Relaxed structures from a DFT study of these cases:
- As on Si's site with added H near the interface of HfO2/SiO2 on Si0.75Ge0.25(001) strained to Si
- As on Si's site near the interface of HfO2/SiO2 on Si0.75Ge0.25(001) strained to Si

They can include metastable forms and reference structures, such as a clean host or a free molecule. Learned potentials proposed many of the starting structures, and made any amorphous part.

A periodic cell (AsGe22H5Hf33O130Si99, charge +1, net moment 1 μB), relaxed in r2SCAN:
290
Lattice="10.8885 0 0 0 10.8885 0 1.0626 -0.3853 38.1647" pbc="T T T"
O 2.855 2.759 0.093
O 8.324 8.128 0.143
Si 4.061 3.857 0.213
Si 9.488 9.264 0.193
Si 1.604 1.743 0.318
Si 2.011 7.049 0.279
Si 4.086 9.381 0.264
Si 7.216 6.971 0.395
Si 7.52 1.793 0.468
Si 9.159 3.564 0.471
Ge 2.841 0.048 1.525
Si 0.259 8.129 1.486
Si 8.53 0.046 1.624
Si 5.696 2.762 1.589
Si 3.083 5.501 1.627
Ge 5.599 8.173 1.62
Ge 8.316 5.377 1.723
Ge 0.077 2.746 1.758
Si 4.315 1.362 2.915
Si 9.825 6.778 2.944
Ge 1.57 4.204 2.981
Si 1.536 9.51 2.953
Ge 7.035 9.606 2.953
Si 6.931 4.072 3.118
Si 4.347 6.798 3.098
Si 9.78 1.283 3.165
Ge 2.954 2.728 4.328
Ge 8.418 8.148 4.325
Si 5.628 0.029 4.357
Si 8.362 2.702 4.416
Si 0.216 5.499 4.422
Si 2.923 8.19 4.357
Si 5.662 5.452 4.489
Si 0.276 10.83 4.451
Si 6.989 1.355 5.737
Si 1.578 6.845 5.745
Si 1.619 1.356 5.769
Si 4.266 4.096 5.768
Si 9.754 4.084 5.766
Si 7.059 6.802 5.787
Si 4.301 9.534 5.752
Si 9.759 9.504 5.752
Si 2.981 0.033 7.146
Ge 8.373 -0.012 7.11
Si 0.255 2.723 7.124
Ge 5.62 2.707 7.123
Si 5.668 8.149 7.124
Ge 2.916 5.471 7.152
Si 8.423 5.461 7.153
Ge 11.08 8.137 7.161
Si 9.792 1.35 8.467
Si 1.558 4.1 8.548
Ge 7.006 4.105 8.517
Si 4.323 6.804 8.54
Si 7.032 9.474 8.497
Ge 1.59 9.557 8.525
Si 4.307 1.363 8.566
Si 9.736 6.78 8.587
Si 5.688 -0.059 9.838
Si 11.057 -0.011 9.894
Ge 8.432 2.701 9.864
Si 2.955 2.77 9.906
Si 5.664 5.466 9.944
Si 8.378 8.167 9.928
Si 11.096 5.437 9.954
Ge 2.968 8.168 9.952
Si 7.202 1.127 11.14
Si 1.54 1.399 11.138
Si 9.698 4.097 11.29
Si 4.202 4.235 11.337
Si 1.532 6.834 11.328
Si 6.988 6.843 11.292
Si 9.725 9.519 11.337
Si 4.387 9.552 11.282
H 6.304 2.065 12.016
Ge 2.963 0.106 12.487
Ge 11.046 2.654 12.563
Ge 8.325 5.481 12.689
Si 2.914 5.598 12.741
Si 11.092 8.189 12.707
Si 8.371 -0.067 12.768
Ge 5.682 8.195 12.76
As 5.303 3.078 13.149
Ge 1.528 4.093 13.897
Si 1.634 9.64 13.9
Si 9.727 1.316 14.06
Si 9.712 6.86 14.109
Si 4.135 1.286 14.199
Si 4.216 6.953 14.204
Si 7.002 4.249 14.302
Ge 7.038 9.547 14.336
Si 0.484 0.188 15.337
Si 2.525 2.532 15.31
Si 10.883 5.217 15.259
Si 8.685 2.942 15.362
Si 3.24 8.804 15.382
Si 5.8 5.871 15.545
Si 5.078 10.42 15.452
Si 8.245 7.891 15.668
O 1.415 1.447 15.819
O 9.785 4.09 15.799
O 6.99 6.897 15.979
H 0.775 5.811 16.362
O 3.015 3.34 16.617
O 8.153 2.168 16.69
O 11.154 10.212 16.711
O 2.462 8.662 16.841
H 5.34 -0.031 16.851
O 5.054 5.48 16.928
O 8.925 8.123 17.137
Si 1.257 9.365 17.71
O 6.442 3.581 17.984
Si 7.815 2.733 18.183
Si 2.558 3.401 18.176
O 10.001 5.92 18.154
O 1.033 3.99 18.262
Si 5.288 4.672 18.31
Si 9.779 7.509 18.392
O 11.224 8.239 18.41
O 9.186 3.488 18.65
O 2.662 1.915 18.768
O 3.804 4.233 18.827
Si 10.463 4.507 18.836
O 1.944 10.29 18.835
O 7.375 1.545 19.154
O 5.954 5.57 19.471
Si 2.046 0.767 19.714
O 8.981 7.747 19.802
O 11.432 1.283 20.064
O 6.637 10.086 20.148
Si 7.497 0.563 20.429
O 10.689 4.762 20.396
O 9.099 0.287 20.572
Si 6.379 5.194 20.995
O 2.911 0.566 21.051
Si 10.357 1.042 21.226
O 7.818 4.526 21.25
Si 9.179 8.002 21.402
Hf 5.979 8.815 21.493
O 5.268 4.161 21.604
O 6.378 6.673 21.679
O 10.361 8.959 21.731
O 7.059 1.216 21.827
O 3.235 5.757 21.825
Hf 9.696 4.469 22.022
O 4.129 8.23 22.027
O 10.009 2.428 22.065
O 9.3 6.591 22.249
O 7.844 8.592 22.226
O 2.842 3.138 22.332
O 1.532 7.697 22.312
Si 3.872 4.367 22.361
O 10.995 0.279 22.506
Si 2.997 7.187 22.53
O 5.361 10.291 22.749
Hf 3.141 1.032 22.97
O 11.282 4.82 23.313
Hf 0.675 9.233 23.289
Hf 7.568 6.653 23.513
O 2.562 9.953 23.455
Hf 6.562 0.851 23.718
O 4.891 1.967 23.761
O 1.57 1.808 23.892
O 3.822 4.606 24.015
O 6.458 5.018 23.977
Hf 10.416 1.534 24.135
O 8.847 4.869 24.115
O 8.392 1.985 24.173
O 3.333 7.213 24.205
O 5.863 7.627 24.202
Hf 1.831 3.825 24.341
Hf 4.416 9.199 24.301
O 11.451 7.825 24.822
Hf 10.419 6.032 24.907
O 10.622 10.595 24.9
O 8.724 7.458 24.959
Hf 5.025 5.926 25.145
O 6.205 10.146 25.061
O 3.701 0.335 25.217
Hf 7.486 3.61 25.176
O 10.986 3.074 25.422
O 1.369 5.477 25.635
O 6.569 1.67 25.72
Hf 4.531 2.199 25.898
O 2.702 3.005 26.061
O 5.573 4.013 26.084
Hf 2.143 7.314 26.174
O 3.703 8.77 26.198
O 6.691 6.264 26.479
O 3.748 6.023 26.669
O 8.587 9.765 26.691
O 9.778 5.988 26.777
Hf 6.8 -0.256 26.93
O 1.44 0.77 27.009
Hf 8.284 7.583 26.955
O 1.265 9.112 27.032
Hf 10.506 10.413 26.955
O 7.984 3.751 27.066
Hf 3.002 10.469 27.072
O 9.91 1.447 27.189
Hf 0.924 2.709 27.321
O 4.679 0.874 27.516
O 6.485 8.798 27.719
Hf 6.497 4.908 28.051
O 1.931 6.895 28.234
O 9.958 7.937 28.188
O 7.256 1.121 28.357
O 10.376 3.905 28.365
Hf 8.863 2.486 28.537
O 2.23 3.78 28.48
O 4.894 3.647 28.598
Hf 3.363 5.463 28.651
O 8.007 6.164 28.71
Hf 9.94 5.844 28.916
O 5.211 6.371 29.007
O 2.754 9.712 29.028
O 10.606 10.326 29.036
Hf 0.82 8.503 29.14
Hf 5.588 1.87 29.363
O 0.913 1.857 29.506
O 7.286 3.461 29.562
Hf 5.756 8.309 29.55
O 5.399 10.463 29.813
O 3.721 1.492 30.057
O 11.057 6.926 30.278
O 9.265 1.872 30.433
Hf 2.348 2.955 30.358
O 2.9 5.098 30.539
O 7.373 8.184 30.528
Hf 10.889 0.48 30.744
Hf 3.599 10.347 30.677
O 9.524 4.656 30.896
O 4.39 8.451 31.047
O 0.906 9.35 31.047
O 5.841 2.491 31.395
Hf 7.917 3.231 31.551
O 1.937 0.845 31.76
O 1.044 3.677 31.807
Si 10.565 4.491 32.111
Si 7.698 8.392 32.096
O 3.49 3.365 32.231
O 7.063 4.917 32.228
Hf 11.151 7.854 32.295
O 9.869 0.081 32.434
O 2.38 7.198 32.418
O 9.159 7.834 32.371
O 7.446 9.942 32.459
Hf 2.501 5.17 32.61
Si 4.822 2.586 32.668
O 7.793 1.695 32.792
O 11.221 5.799 32.783
O 6.486 7.579 32.914
O 3.203 9.823 32.857
O 4.253 1.104 33.046
Si 8.394 0.232 33.071
Si 2.74 0.461 33.145
O 4.712 5.928 33.096
Hf 4.043 7.936 33.113
O 9.746 3.569 33.21
Si 6.361 5.926 33.241
O 5.434 3.305 34.001
O 11.197 8.703 34.092
O 1.918 0.765 34.466
O 2.424 5.167 34.576
O 8.251 0.041 34.696
O 7.174 5.824 34.656
Si 9.969 3.416 34.867
O 3.405 7.585 34.976
O 11.497 2.87 35.213
O 8.782 2.486 35.419
O 9.629 4.893 35.417
O 9.253 7.451 35.403
O 3.481 2.53 35.489
Si 5.108 2.781 35.523
Si 10.754 8.116 35.516
Si 1.947 1.951 35.578
Si 8.481 6.041 35.604
Si 2.429 6.42 35.591
Si 7.797 1.218 35.701
O 6.185 1.549 35.67
O 11.814 6.954 35.894
O 5.445 3.778 36.778
O 10.813 9.195 36.767
O 1.854 1.261 37.046
O 2.846 5.841 37.062
O 7.871 5.964 37.113
O 8.123 0.744 37.206
H 5.806 9.568 37.227
H 10.736 3.63 37.331
O 4.033 7.898 37.964

A periodic cell (AsGe22H5Hf33O130Si99, charge +1, net moment 1 μB), relaxed in r2SCAN:
290
Lattice="10.8885 0 0 0 10.8885 0 1.0626 -0.3853 38.1647" pbc="T T T"
O 2.85 2.762 0.097
O 8.318 8.133 0.145
Si 4.058 3.857 0.216
Si 9.486 9.266 0.194
Si 1.6 1.744 0.319
Si 2.008 7.05 0.282
Si 4.082 9.384 0.269
Si 7.214 6.974 0.394
Si 7.512 1.796 0.475
Si 9.155 3.565 0.476
Ge 2.836 0.05 1.531
Si 0.255 8.131 1.49
Si 8.524 0.047 1.629
Si 5.688 2.766 1.601
Si 3.079 5.5 1.632
Ge 5.596 8.173 1.624
Ge 8.314 5.381 1.725
Ge 0.073 2.746 1.762
Si 4.303 1.365 2.926
Si 9.82 6.782 2.95
Ge 1.566 4.204 2.986
Si 1.529 9.514 2.958
Ge 7.029 9.606 2.958
Si 6.927 4.082 3.123
Si 4.345 6.797 3.101
Si 9.774 1.285 3.169
Ge 2.94 2.725 4.347
Ge 8.412 8.151 4.337
Si 5.621 0.03 4.364
Si 8.354 2.707 4.419
Si 0.211 5.498 4.427
Si 2.919 8.19 4.358
Si 5.661 5.46 4.501
Si 0.268 10.832 4.459
Si 6.984 1.358 5.739
Si 1.578 6.843 5.744
Si 1.595 1.355 5.792
Si 4.271 4.092 5.77
Si 9.744 4.086 5.77
Si 7.053 6.814 5.808
Si 4.294 9.533 5.756
Si 9.752 9.508 5.763
Ge 8.365 -0.003 7.121
Ge 5.619 2.702 7.135
Ge 2.922 5.468 7.147
Si 2.972 0.025 7.154
Si 0.216 2.72 7.15
Si 8.422 5.462 7.163
Ge 11.078 8.134 7.161
Si 5.664 8.171 7.151
Si 9.739 1.361 8.517
Si 1.556 4.096 8.528
Ge 7.003 4.109 8.526
Si 4.322 6.802 8.541
Si 7.02 9.517 8.529
Ge 1.575 9.554 8.533
Si 4.295 1.356 8.57
Si 9.733 6.79 8.591
Si 5.674 -0.022 9.899
Si 11.041 -0.008 9.903
Ge 8.368 2.703 9.948
Si 2.948 2.775 9.888
Si 11.119 5.438 9.932
Si 8.367 8.182 9.924
Si 5.659 5.46 9.951
Ge 2.963 8.154 9.953
Si 1.557 1.379 11.127
Si 7.051 1.234 11.332
Si 4.288 4.122 11.333
Si 9.747 4.098 11.274
Si 1.576 6.783 11.333
Si 7.014 6.83 11.28
Si 4.382 9.522 11.29
Si 9.71 9.526 11.34
Ge 2.947 0.068 12.494
Ge 11.069 2.635 12.56
As 5.652 2.613 12.714
Si 2.989 5.523 12.741
Ge 8.427 5.509 12.655
Si 11.109 8.174 12.679
Si 8.357 -0.063 12.812
Ge 5.692 8.156 12.768
H 5.747 5.15 13.14
Ge 1.537 4.08 13.901
Si 1.611 9.614 13.884
Si 6.811 4.317 13.998
Si 4.228 1.268 14.101
Si 9.736 1.336 14.071
Si 9.752 6.882 14.098
Si 4.214 6.935 14.221
Ge 7.024 9.513 14.359
Si 10.878 5.219 15.243
Si 0.52 0.198 15.328
Si 2.626 2.538 15.259
Si 8.591 3.016 15.27
Si 3.216 8.788 15.374
Si 5.053 10.402 15.434
Si 5.781 5.829 15.576
O 1.578 1.377 15.734
O 9.705 4.143 15.727
Si 8.249 7.85 15.66
O 7.049 6.783 15.947
H 0.754 5.774 16.374
O 8.03 2.276 16.608
O 3.061 3.32 16.605
O 11.175 10.258 16.721
H 5.301 -0.019 16.826
O 2.444 8.654 16.838
O 5.057 5.491 16.98
O 8.909 8.103 17.135
Si 1.255 9.372 17.711
O 6.397 3.567 18.09
Si 7.79 2.738 18.153
Si 2.553 3.385 18.152
O 1.019 3.962 18.215
O 10.007 5.914 18.156
Si 5.255 4.678 18.361
Si 9.773 7.502 18.389
O 11.206 8.252 18.398
O 9.178 3.475 18.598
O 2.654 1.9 18.745
O 3.761 4.239 18.844
Si 10.458 4.485 18.809
O 1.95 10.273 18.849
O 7.428 1.489 19.085
O 5.911 5.597 19.509
Si 2.048 0.762 19.709
O 8.981 7.739 19.803
O 11.433 1.277 20.06
O 6.649 10.074 20.135
Si 7.505 0.557 20.402
O 10.688 4.715 20.374
O 9.103 0.277 20.591
O 2.917 0.576 21.046
Si 6.381 5.191 21.012
Si 10.365 1.038 21.227
O 7.824 4.523 21.239
Si 9.186 7.998 21.402
Hf 5.992 8.808 21.484
O 5.279 4.148 21.621
O 6.39 6.667 21.703
O 10.371 8.951 21.729
O 7.042 1.231 21.786
O 3.25 5.754 21.828
Hf 9.704 4.465 22.014
O 4.144 8.227 22.035
O 10.018 2.423 22.068
O 9.308 6.585 22.246
O 7.854 8.59 22.227
O 2.841 3.139 22.335
O 1.546 7.693 22.308
Si 3.878 4.362 22.367
O 11.011 0.276 22.505
Si 3.01 7.183 22.532
O 5.38 10.283 22.736
Hf 3.14 1.032 22.966
O 11.287 4.819 23.308
Hf 0.685 9.228 23.285
O 2.574 9.951 23.448
Hf 7.578 6.651 23.521
Hf 6.57 0.859 23.69
O 4.893 1.963 23.749
O 1.574 1.807 23.896
O 3.829 4.6 24.021
O 6.466 5.014 23.981
Hf 10.422 1.531 24.134
O 8.855 4.867 24.115
O 8.396 1.982 24.158
O 3.344 7.208 24.206
O 5.874 7.625 24.215
Hf 1.834 3.824 24.34
Hf 4.431 9.197 24.294
O 11.461 7.822 24.819
Hf 10.427 6.03 24.906
O 10.629 10.591 24.898
O 8.738 7.46 24.962
O 6.214 10.155 25.046
Hf 5.033 5.924 25.149
O 3.705 0.335 25.212
Hf 7.493 3.606 25.177
O 10.989 3.075 25.421
O 1.377 5.476 25.633
O 6.574 1.673 25.703
Hf 4.536 2.198 25.887
O 2.708 3.003 26.06
O 5.58 4.011 26.09
Hf 2.152 7.314 26.173
O 3.71 8.772 26.192
O 6.701 6.263 26.482
O 3.755 6.023 26.671
O 8.595 9.764 26.687
O 9.786 5.986 26.777
Hf 6.81 -0.253 26.915
O 1.446 0.769 27.008
Hf 8.293 7.583 26.956
O 1.273 9.111 27.029
Hf 10.514 10.411 26.952
O 7.99 3.749 27.066
Hf 3.011 10.47 27.066
O 9.915 1.445 27.184
Hf 0.93 2.708 27.319
O 4.685 0.879 27.509
O 6.488 8.805 27.713
Hf 6.504 4.907 28.054
O 1.938 6.895 28.232
O 9.966 7.937 28.187
O 7.259 1.123 28.347
O 10.382 3.902 28.364
Hf 8.869 2.483 28.535
O 2.235 3.782 28.479
O 4.899 3.654 28.607
Hf 3.371 5.463 28.652
O 8.016 6.163 28.712
Hf 9.948 5.843 28.915
O 5.218 6.376 29.007
O 2.763 9.712 29.024
O 10.614 10.326 29.034
Hf 0.828 8.502 29.137
Hf 5.592 1.869 29.36
O 0.918 1.857 29.505
Hf 5.761 8.316 29.546
O 7.292 3.458 29.561
O 5.403 10.469 29.814
O 3.724 1.494 30.054
O 11.063 6.925 30.277
O 9.269 1.868 30.432
Hf 2.352 2.956 30.357
O 2.901 5.1 30.54
O 7.378 8.192 30.524
Hf 10.894 0.479 30.743
Hf 3.601 10.349 30.675
O 9.53 4.653 30.897
O 4.396 8.455 31.045
O 0.915 9.35 31.046
O 5.848 2.487 31.395
Hf 7.923 3.228 31.55
O 1.942 0.845 31.759
O 1.05 3.675 31.809
Si 10.571 4.49 32.112
Si 7.704 8.393 32.093
O 3.497 3.366 32.228
O 7.068 4.914 32.228
Hf 11.156 7.854 32.293
O 9.875 0.079 32.434
O 2.385 7.198 32.417
O 9.164 7.833 32.367
O 7.452 9.941 32.464
Hf 2.507 5.17 32.61
Si 4.827 2.586 32.667
O 7.801 1.695 32.795
O 11.226 5.799 32.783
O 6.492 7.578 32.908
O 3.207 9.823 32.857
O 4.257 1.104 33.047
Si 8.401 0.231 33.073
Si 2.744 0.461 33.145
O 4.716 5.928 33.095
Hf 4.048 7.937 33.111
O 9.751 3.569 33.212
Si 6.366 5.925 33.238
O 5.437 3.306 34.001
O 11.2 8.703 34.09
O 1.921 0.766 34.465
O 2.429 5.168 34.577
O 8.258 0.041 34.699
O 7.179 5.825 34.654
Si 9.973 3.416 34.869
O 3.411 7.586 34.975
O 11.501 2.872 35.215
O 8.789 2.485 35.423
O 9.632 4.894 35.419
O 9.257 7.452 35.403
O 3.484 2.528 35.491
Si 5.111 2.781 35.522
Si 10.758 8.117 35.515
Si 1.95 1.95 35.578
Si 8.484 6.042 35.603
Si 2.435 6.423 35.59
Si 7.801 1.218 35.703
O 6.189 1.549 35.668
O 11.819 6.956 35.895
O 5.447 3.774 36.781
O 10.814 9.195 36.768
O 1.854 1.26 37.047
O 2.849 5.843 37.063
O 7.871 5.966 37.112
O 8.12 0.747 37.211
H 5.802 9.574 37.233
H 10.73 3.628 37.334
O 4.029 7.901 37.97

A periodic cell (AsGe22H5Hf33O130Si99, charge +2), relaxed in r2SCAN:
290
Lattice="10.8885 0 0 0 10.8885 0 1.0626 -0.3853 38.1647" pbc="T T T"
O 2.852 2.764 0.112
Si 4.058 3.863 0.206
O 8.317 8.139 0.162
Si 9.485 9.271 0.185
Si 1.598 1.75 0.312
Si 2.007 7.055 0.271
Si 4.079 9.392 0.26
Si 7.212 6.977 0.387
Si 7.515 1.804 0.463
Si 9.154 3.575 0.467
Ge 2.833 0.056 1.525
Si 0.255 8.136 1.482
Si 8.528 0.056 1.618
Si 5.69 2.775 1.593
Si 3.083 5.508 1.622
Ge 5.593 8.178 1.613
Ge 8.311 5.386 1.722
Ge 0.07 2.752 1.753
Si 4.304 1.371 2.914
Si 9.819 6.788 2.94
Ge 7.028 9.614 2.941
Ge 1.566 4.211 2.97
Si 1.528 9.519 2.951
Si 6.926 4.088 3.121
Si 4.343 6.806 3.093
Si 9.774 1.292 3.161
Si 5.62 0.035 4.349
Ge 2.937 2.733 4.328
Si 2.917 8.195 4.349
Ge 8.411 8.162 4.32
Si 8.355 2.71 4.411
Si 0.213 5.504 4.411
Si 5.661 5.473 4.496
Si 0.266 10.838 4.452
Si 6.984 1.357 5.728
Si 1.568 6.853 5.734
Si 4.296 9.539 5.742
Si 1.597 1.365 5.778
Si 4.261 4.103 5.753
Si 9.752 4.091 5.753
Si 7.055 6.833 5.798
Si 9.746 9.516 5.754
Si 2.965 0.023 7.133
Ge 8.36 -0.002 7.118
Si 0.216 2.723 7.14
Ge 5.611 2.71 7.107
Ge 2.911 5.476 7.132
Si 8.44 5.481 7.134
Si 5.669 8.191 7.144
Ge 11.07 8.143 7.153
Si 4.311 1.343 8.541
Si 9.751 1.351 8.507
Si 1.54 4.116 8.521
Ge 7.04 4.091 8.472
Si 4.315 6.812 8.513
Si 7.023 9.524 8.547
Ge 1.576 9.555 8.524
Si 9.731 6.796 8.591
Si 2.896 2.717 9.838
Si 5.682 0.004 9.916
Si 11.039 -0.018 9.901
Ge 8.383 2.703 9.925
Si 11.091 5.434 9.946
Si 5.718 5.494 9.867
Ge 2.982 8.174 9.94
Si 8.364 8.176 9.941
Si 4.478 3.933 11.082
Si 1.531 1.373 11.151
Si 7.075 1.269 11.343
Si 9.697 4.111 11.288
Si 6.99 6.834 11.308
Si 1.521 6.853 11.297
Si 4.371 9.554 11.29
Si 9.69 9.541 11.354
H 3.9 4.973 12.173
Ge 2.943 0.083 12.508
Ge 11.033 2.652 12.549
Ge 8.34 5.478 12.699
Si 11.078 8.194 12.703
Si 8.349 -0.049 12.832
As 5.696 2.681 12.765
Ge 5.668 8.197 12.761
Si 2.74 5.769 12.96
Ge 1.506 4.053 13.931
Si 1.633 9.603 13.909
Si 4.232 1.291 14.106
Si 9.763 1.319 14.093
Si 9.735 6.851 14.104
Si 6.994 4.144 14.2
Si 4.231 7.014 14.288
Ge 7.026 9.507 14.379
Si 0.534 0.179 15.338
Si 2.637 2.535 15.281
Si 10.874 5.211 15.292
Si 8.683 2.93 15.37
Si 3.244 8.851 15.437
Si 5.783 5.763 15.508
Si 5.085 10.45 15.46
O 1.592 1.367 15.725
Si 8.244 7.815 15.665
O 9.756 4.102 15.804
O 7.069 6.699 15.862
H 0.786 5.8 16.379
O 3.058 3.326 16.61
O 8.142 2.156 16.684
O 11.17 10.26 16.733
H 5.348 0.051 16.84
O 5.067 5.43 16.911
O 2.456 8.69 16.873
O 8.876 8.058 17.143
Si 1.239 9.381 17.746
O 6.456 3.566 17.986
Si 7.824 2.712 18.194
Si 2.571 3.379 18.173
O 1.045 3.972 18.232
O 10.015 5.894 18.153
Si 5.3 4.65 18.321
Si 9.762 7.477 18.404
O 11.191 8.236 18.379
O 9.206 3.458 18.634
O 2.663 1.886 18.74
O 3.812 4.213 18.825
Si 10.479 4.48 18.843
O 1.919 10.278 18.884
O 7.375 1.521 19.15
O 5.96 5.567 19.462
Si 2.05 0.773 19.739
O 8.975 7.725 19.806
O 11.445 1.312 20.08
O 6.651 10.068 20.148
Si 7.509 0.544 20.435
O 10.711 4.732 20.395
O 9.117 0.288 20.553
Si 6.393 5.194 20.994
O 2.932 0.577 21.057
Si 10.361 1.047 21.233
O 7.833 4.521 21.224
Si 9.186 7.998 21.408
Hf 5.985 8.813 21.511
O 5.279 4.162 21.597
O 6.396 6.673 21.671
O 10.377 8.953 21.709
O 7.076 1.199 21.83
O 3.244 5.753 21.821
Hf 9.704 4.466 22.031
O 4.133 8.224 22.004
O 10.005 2.427 22.072
O 9.309 6.585 22.247
O 7.859 8.592 22.235
O 2.857 3.134 22.333
O 1.539 7.692 22.306
Si 3.883 4.366 22.362
O 10.992 0.274 22.507
Si 3.005 7.185 22.524
O 5.359 10.294 22.754
Hf 3.155 1.033 22.987
O 11.291 4.819 23.309
Hf 0.681 9.227 23.284
Hf 7.578 6.656 23.519
O 2.567 9.95 23.451
Hf 6.571 0.848 23.728
O 4.904 1.971 23.768
O 1.574 1.807 23.889
O 3.831 4.608 24.014
O 6.467 5.021 23.972
Hf 10.421 1.53 24.145
O 8.856 4.864 24.109
O 8.397 1.982 24.177
O 3.343 7.217 24.198
O 5.87 7.633 24.188
Hf 1.839 3.824 24.341
Hf 4.418 9.202 24.308
O 11.458 7.821 24.817
Hf 10.427 6.028 24.91
O 10.63 10.588 24.901
O 8.735 7.456 24.96
Hf 5.032 5.928 25.142
O 6.208 10.145 25.065
O 3.704 0.337 25.212
Hf 7.491 3.608 25.177
O 10.992 3.077 25.421
O 1.378 5.476 25.633
O 6.576 1.668 25.726
Hf 4.539 2.202 25.907
O 2.709 3.004 26.059
O 5.58 4.015 26.079
Hf 2.148 7.313 26.174
O 3.708 8.77 26.2
O 6.698 6.264 26.473
O 3.755 6.024 26.666
O 8.591 9.763 26.691
O 9.785 5.984 26.778
Hf 6.804 -0.261 26.936
O 1.444 0.77 27.009
Hf 8.29 7.583 26.958
O 1.269 9.11 27.031
Hf 10.509 10.411 26.956
O 7.989 3.75 27.065
Hf 3.004 10.469 27.073
O 9.913 1.447 27.183
Hf 0.928 2.709 27.321
O 4.683 0.869 27.516
O 6.492 8.791 27.721
Hf 6.501 4.907 28.048
O 1.934 6.893 28.232
O 9.963 7.935 28.189
O 7.261 1.117 28.361
O 10.38 3.902 28.367
Hf 8.867 2.484 28.536
O 2.236 3.777 28.48
O 4.9 3.639 28.588
Hf 3.366 5.462 28.648
O 8.011 6.163 28.709
Hf 9.943 5.842 28.917
O 5.215 6.366 29.006
O 2.756 9.71 29.026
O 10.61 10.325 29.036
Hf 0.824 8.502 29.138
Hf 5.592 1.868 29.362
O 0.916 1.855 29.507
O 7.288 3.46 29.561
Hf 5.762 8.305 29.551
O 5.401 10.456 29.81
O 3.726 1.49 30.06
O 11.06 6.925 30.28
O 9.267 1.87 30.435
Hf 2.351 2.951 30.358
O 2.904 5.097 30.538
O 7.378 8.184 30.531
Hf 10.891 0.479 30.744
Hf 3.602 10.343 30.674
O 9.525 4.655 30.898
O 4.393 8.447 31.048
O 0.911 9.35 31.047
O 5.846 2.488 31.396
Hf 7.92 3.228 31.548
O 1.94 0.845 31.762
O 1.047 3.678 31.807
Si 10.568 4.491 32.111
Si 7.701 8.393 32.099
O 3.492 3.365 32.232
O 7.066 4.914 32.231
Hf 11.152 7.852 32.289
O 9.873 0.08 32.437
O 2.382 7.198 32.42
O 9.161 7.834 32.38
O 7.447 9.942 32.466
Hf 2.504 5.171 32.605
Si 4.824 2.586 32.666
O 7.798 1.698 32.801
O 11.222 5.799 32.785
O 6.487 7.579 32.916
O 3.209 9.824 32.859
Si 8.398 0.233 33.072
Si 2.744 0.461 33.144
O 4.256 1.107 33.058
O 4.713 5.927 33.098
Hf 4.046 7.937 33.108
O 9.751 3.569 33.213
Si 6.362 5.925 33.238
O 5.434 3.308 34.001
O 11.204 8.701 34.092
O 1.921 0.766 34.467
O 2.421 5.166 34.578
O 8.256 0.043 34.701
O 7.175 5.824 34.658
Si 9.97 3.418 34.865
O 3.409 7.586 34.98
O 11.496 2.871 35.223
O 8.786 2.49 35.431
O 9.632 4.894 35.423
O 9.257 7.453 35.413
O 3.481 2.532 35.504
Si 5.107 2.783 35.517
Si 10.759 8.116 35.511
Si 1.947 1.953 35.573
Si 8.484 6.042 35.598
Si 2.431 6.422 35.584
Si 7.798 1.222 35.696
O 6.185 1.553 35.676
O 11.819 6.96 35.911
O 5.444 3.779 36.779
O 10.81 9.199 36.767
O 1.85 1.264 37.048
O 2.85 5.841 37.062
O 7.872 5.965 37.112
O 8.114 0.75 37.211
H 5.802 9.583 37.228
H 10.74 3.651 37.335
O 4.023 7.911 37.971
